* F/Si0.5Ge0.5(100)-(2×1) at a coverage of one F on each dimer atom, etch step (*Si)SiF3 → *SiF + SiF2(g) (SiF2 leaving; once the site has reacted with 2 F2), at the Si that starts bonded to F at 1.56, F at 1.58, F at 1.59 and Si at 2.34 Å, whose 1.59 Å bond breaks, whose 2.34 Å bond breaks, 1.22 nm² cell: HSE06-D3(BJ)//r2SCAN+rVV10 (remark: its k-points omit Γ, so the gap may be too wide; one random arrangement of the alloy) calculated gap of the thin slab with its surface states (before the step) 2.07 eV, highest occupied level of the slab (before the step, relative to vacuum) -7.51 eV, lowest unoccupied level of the slab (before the step, relative to vacuum) -5.44 eV
* unsupported (-111) nanosheet comprising 6 cationic layers of m-HfO2 (P21/c), bare, doped with 1 N for O and 1 F for O per 44 Å² cell, dopants in the second cation layer: one-shot HSE06 on r2SCAN+rVV10 orbitals and geometries (remark: the same calculation in r2SCAN+rVV10 missed its lab check) segregation energy from the film's middle (negative if favorable) -0.127 eV per N
* Cl-terminated Si(110), reaction SiH4(g) + Cl* → SiH3* + HCl(g) (exchange with a surface group; the two bonds swap partners) at a surface Si atom, lateral cell area of 1.25 nm²: RPBE//r2SCAN+rVV10 (remark: not checked against measurements; includes the strain of a crowded layer) adsorption energy before reaction (negative if bound) 0.08 eV, reaction energy (from the separated reactants to the separated products) 0.80 eV, reaction energy (from the separated reactants to the adsorbed products, before desorption) 0.86 eV, desorption energy of the gaseous product -0.06 eV
* gas-phase ion-pair formation e⁻ + InH2(NEtMe) → InH(NEtMe)⁺ + H⁻ + e⁻: B2GP-PLYP-D3(BJ)//ωB97X-D3(BJ) (remark: not checked against measurements) thermochemical threshold energy at 0 K 8.63 eV
* polar orthorhombic (Pca21) HfO2 with La on 6.25% of the cation sites and Nb on 6.25% of the cation sites, stress-free, one quasi-random Hf28La2Nb2O64 cell, uniform polarization reversal through the tetragonal structure: LDA (remark: the same calculation in r2SCAN+rVV10 missed its lab check; the tetragonal structure is distorted; real films switch at far lower fields) intrinsic coercive field from the path's steepest slope (forward) 13.5 MV/cm, intrinsic coercive field from the path's steepest slope (backward) 14.8 MV/cm
* a 5-atom Ru cluster on bare ZrN(100), unreacted with the surface: RPBE (remark: the same calculation in r2SCAN+rVV10 missed its lab check; the program warned about an electronic state) energy of the heaped or upright form less the flat-lying form -1.02 eV
* InGaZnO4 in the amorphous phase, O atom (neighbours Ga at 1.88 Å (which has 4 O), Zn at 2.04 Å (4 O), In at 2.11 Å (5 O), Zn at 2.37 Å (4 O); 2.05 Å from the defect) at an O vacancy (charge +2; the missing O was bonded to 2 In and 2 Zn; nearest metals Zn at 2.1 Å, In at 2.3 Å, In at 2.4 Å, Zn at 2.6 Å and Ga at 3.2 Å): HSE06 ΔSCF on r2SCAN geometries (remark: not checked against measurements; a learned potential made the glass; without the cell's charged background, about 0.2 eV higher per unit of positive charge) core-level O 1s binding-energy shift (relative to its element's mean in the defect-free film) 0.55 eV
* hydroxylated α-quartz SiO2(0001) (9.7 geminal silanols/nm²), ordered monolayer of the aminosilane C16H37NSi (O-H* + R-SiMe2(NMe2) → O-SiMe2R* + HNMe2, R = dodecyl): optB88-vdW on rev-vdW-DF2 geometries (remark: not checked against measurements; a small difference, which magnifies errors) reaction energy per added molecule (on going from 1.95 to 2.44 per nm², negative if favourable) -1.6 eV, reaction energy per added molecule (on going from 2.44 to 3.25 per nm², negative if favourable) -0.7 eV
* elementary step Rh(PF3)2* → Rh(PF3)* + PF3* on RhAl(110) with mixed Al/Rh termination: RPBE//rev-vdW-DF2 (remark: an earlier saddle may be higher) activation barrier from the adsorbed reactant 0.83 eV
* CO/c-TaN(100), clean surface, distorted, coverage 0.65 per nm², reacted: CNO (with N from the surface, on Ta): r2SCAN+rVV10 (remark: this method missed its lab check; the thin slab distorts; the surface is metastable, as it has a lower form; other products may be lower) reactive adsorption energy from the gas (negative if exothermic) -2.72 eV
* pristine free-standing hexagonal SiO2 bilayer with one N atom on it: transition-state theory on HSE06-D3(BJ) on r2SCAN+rVV10 geometries (remark: not checked against measurements; the atom probably desorbs more easily than it passes; rough, by a factor of ten or more; no tunnelling) log10 of the rate of crossing the barrier through the sheet in s⁻¹ (from where it lands, 25 °C) 4.0, log10 of the rate of crossing the barrier through the sheet in s⁻¹ (from where it lands, 400 °C) 7.9
* cyclo[CH(SiI2)CHCHCHCH]* → C5H5* + SiI2* on the Si-terminated PtSi(011) surface (b < a < c): RPBE//rev-vdW-DF2 (remark: not checked against measurements) reaction energy (each species adsorbed separately) 0.19 eV
* bare Cu(100), ordered monolayer of the phosphonic acid C2H7O3P (R-PO(OH)2 → RPO3H* + ½ H2, R = ethyl), 3.94 molecules per nm², 1 per cell: optB88-vdW on rev-vdW-DF2 geometries (remark: not checked against measurements) reaction energy per molecule (from the uncoated surface and the gas, negative if favourable) -1.95 eV
* amorphous Ga-Zn oxide (Ga:Zn = 1:5), Zn atom (neighbours O at 1.90, 1.94, 2.04 and 2.16 Å; nearest metal Zn at 3.15 Å; 5.84 Å from the defect) at an O vacancy holding one H (charge 0; as H on metal; the missing O was bonded to 5 Zn; nearest metals Zn at 2.0 Å, Zn at 2.2 Å, Zn at 2.2 Å, Zn at 2.4 Å and Zn at 2.4 Å): r2SCAN (remark: a learned potential made the glass; it may ionize in a larger cell; this form is never the stable one in HSE06) net s spin on the atom (in its PAW sphere) 0.005 electrons, net p spin on the atom (in its PAW sphere) 0.002 electrons, net d spin on the atom (in its PAW sphere) 0.001 electrons
* a-In–Ga–Zn–O with cation ratio In:Ga:Zn = 2:1:1, O atom (bonded to 1 In, 1 Ga and 1 Zn; 2.75 Å from the defect) at interstitial H (charge +1; as a hydroxyl; nearest metals In at 2.6 Å, Ga at 2.6 Å, In at 2.7 Å, Ga at 2.8 Å and In at 2.8 Å): r2SCAN (remark: such values missed their lab check; a learned potential made the glass) quadrupole coupling C_Q of ¹⁷O 5.24 MHz, field-gradient asymmetry η 0.62
* amorphous carbon-doped silicon oxide (SiCOH) with a methyl/Si molar ratio of one third (represented by Si30C10O55H30), reaction Si-CH3 + HCl → Si-Cl + CH4 of one molecule with one Si-CH3 bond, site selected as typical, Si–C distance 1.83 Å, first shell of 3 O and 1 C for the attacked Si, 3 H and 1 Si for the leaving C, Si–C–neighbor angles 109°, 111°, 112°: r2SCAN+rVV10 (remark: this method missed its lab check on reaction energies; the glass is a bond-switching model) free energy of reaction (each gas at 1 bar, with the by-product removed to the gas, 25 °C) -0.93 eV, free energy of reaction (each gas at 1 bar, with the by-product removed to the gas, 400 °C) -0.90 eV, free energy of reaction (each gas at 1 bar, with the by-product removed to the gas, 900 °C) -0.83 eV
* second intermediate in the aqueous cleavage of the Si-N bond of SiH(NH2)2-NHSiH3 (a cluster model of hydrogen-rich nitride or polysilazane) by water, 3 further explicit waters, in pure water, associative path; at this point: adduct: B3LYP-D4/C-PCM Si-N distance (bond to the leaving group) 2.003 Å, Si-O distance (new bond) 1.645 Å, angle between the new bond and the bond to the leaving group 95 degrees
* Σ17 (223)/[1-10] symmetrical tilt grain boundary in fcc silver: r2SCAN (remark: this method missed its lab check; a lower structure may exist) grain boundary energy 0.395 J/m², excess volume per area 0.24 Å
* a-In-Zn-O (cation ratio In:Zn = 1:1), Zn atom (bonded to 5 O at 1.97 to 2.26 Å), pristine, quenched model 4: HSE06 on r2SCAN geometries (remark: such values missed their lab check; a learned potential made the glass) quadrupole coupling C_Q of ⁶⁷Zn 28.5 MHz
* Al (Fm-3m), cleavage through a sheet of Co on Al sites in the (111) plane, 3.63 Co per nm² or 1 per 4 primitive cells of the plane, neutral cell, cut between atomic planes 2.30 Å apart: r2SCAN+rVV10 on r2SCAN geometries (remark: not checked against measurements) relaxed work of separation (both faces together) 2.37 J/m²
* decomposition of chemisorbed or physisorbed CHC to surface-bound C2 and H on Al/Co-terminated CoAl(110): rev-vdW-DF2 (remark: not checked against measurements; the program warned about an electronic state) reaction energy (each species adsorbed separately) 0.28 eV
* peroxide defect (q = +2) formed by hole self-trapping in amorphous In-Zn oxide with In:Zn = 1:3, on atoms within a few Å of an O site at the VBM, initially bonded to Zn (1.93 Å), Zn (2.03 Å) and In (2.09 Å), E_F at the CBM, relative to the defect-free film: r2SCAN (remark: a learned potential made the glass; not checked against measurements, and a related check on crystals missed; one site in one model) formation energy (charge +2) 1.23 eV
* an isolated pair of neutral Mn and Sn atoms, lowest electronic state found, relative to the separate atoms: scalar-relativistic ωB97M-V (remark: not checked against measurements) interaction energy (2.2 Å apart) -0.130 eV, interaction energy (2.4 Å apart) -0.793 eV
* tetragonal SrTiO3, V_O-V_Ti, charge -2, on the O site with 2 Ti at 1.96 Å and 4 Sr at 2.67 to 2.85 Å: r2SCAN (remark: such values missed their lab check) initial-state O 1s binding-energy shift from the perfect crystal (one atom 2.2 Å from the defect's centre) -0.47 eV, initial-state O 1s binding-energy shift from the perfect crystal (mean over 3 atoms 2.3 Å from the defect's centre) -0.49 eV, initial-state O 1s binding-energy shift from the perfect crystal (one atom 3.1 Å from the defect's centre) -0.45 eV, initial-state O 1s binding-energy shift from the perfect crystal (one atom 3.2 Å from the defect's centre, the lower in value of 2 sorts there) 0.03 eV, initial-state O 1s binding-energy shift from the perfect crystal (one atom 3.2 Å from the defect's centre, the higher in value of 2 sorts there) 0.13 eV, initial-state O 1s binding-energy shift from the perfect crystal (one atom 3.3 Å from the defect's centre) 0.16 eV
* β-Si3N4 (No. 176), point defect P_Si, charge -1, Cs symmetry, atom: the defect's P, with 3 N as neighbours: r2SCAN (remark: further local modes may be missing) on-site force constant (stiffest axis, with all other atoms held) 31.9 eV/Å², on-site force constant (middle axis, with all other atoms held) 22.3 eV/Å², on-site force constant (softest axis, with all other atoms held) 19.4 eV/Å²
* tetragonal Ru2Al3 (No. 139), point defect Co_Al, Wyckoff position 2a of Al: r2SCAN (remark: not checked against measurements; it's magnetic in only some functionals) formation energy relative to that of Co's most stable site (extreme Ru-rich limit, where a native defect costs no energy) 0.23 eV, formation energy relative to that of Co's most stable site (extreme Al-rich limit, where a native defect costs no energy) 2.62 eV, formation energy relative to that of Co's most stable site (chemical potentials midway between their two extremes) 0.84 eV
* gas-phase reaction Si(CH3)3(N(CH3)2) + Si(O)(OSiH3)3 → Si(CH2)(CH3)2(N(CH3)2) + Si(OH)(OSiH3)3, second reactant: a molecular model of a non-bridging oxygen, which is an Si-O radical; surface modeled: silica: ωB97X-D3(BJ) activation entropy at 298 K and 1 bar (from separated reactants, doublet path) -237.6 J/(mol K), zero-point contribution to the activation enthalpy (from separated reactants, doublet path) -1.2 kJ/mol
* missing O atom near the interface of amorphous Al2O3 with amorphous InGaZnO4, interface 1, depth 5.1 Å into a-InGaZnO4, CN(Ga) = 2, CN(Zn) = 2: HSE06 (remark: one site in one model; a metastable level; the glass itself may hold the carrier; this method missed its lab check) transition level above valence band of amorphous InGaZnO4 (+1/0) 2.46 eV, transition level below conduction band of amorphous InGaZnO4 (+1/0) 0.16 eV, transition level above valence band of amorphous Al2O3 (+1/0) 2.02 eV, transition level below conduction band of amorphous Al2O3 (+1/0) 3.42 eV
* a-In-Ga-O (cation ratio In:Ga = 2:1), O vacancy (charge +1; the missing O was bonded to 1 In and 2 Ga; nearest metals Ga at 2.1 Å, Ga at 2.5 Å, In at 2.6 Å, In at 3.3 Å and Ga at 3.3 Å): LAK on r2SCAN geometries (remark: not checked against measurements; a learned potential made the glass; it may ionize in a larger cell; this form is never the stable one in HSE06) standard deviation of the whole ESR pattern from In, Ga and H hyperfine splittings 105.6 mT, standard deviation of the whole ESR pattern from In, Ga and H hyperfine splittings (without the nucleus that adds most) 42.5 mT, participation ratio of the spin (as a share of a cell of about 180 atoms) 0.037
* the gas-phase dissociative electron attachment e⁻ + SiCl3 → SiCl2⁻ + Cl: ωB97M-V//ωB97X-D3(BJ) (remark: not checked against measurements) thermochemical threshold energy at 0 K 1.63 eV
* GaN, point defect Zn_Ga: HSE06 (remark: not checked against measurements) zero phonon line (electron capture at charge 0) 2.91 eV, relaxation energy (electron capture at charge 0) 0.35 eV, mean phonon energy (electron capture at charge 0) 60 meV, lower bound on the Huang Rhys factor (electron capture at charge 0) 5.8, classical barrier to nonradiative capture (electron capture at charge 0) 4.72 eV, emission peak if radiative (electron capture at charge 0) 2.56 eV
* reaction Ti(CH3NCH2)(N(CH3)2)* → Ti(N(CH3)2)* + CH3NCH2* on Al-terminated γ-TiAl(110): r2SCAN+rVV10//rev-vdW-DF2 (remark: the same calculation in rev-vdW-DF2 missed its lab check; the energy of spin polarization is rev-vdW-DF2's; the slab's lower magnetic state isn't used) activation barrier from the adsorbed reactant 1.97 eV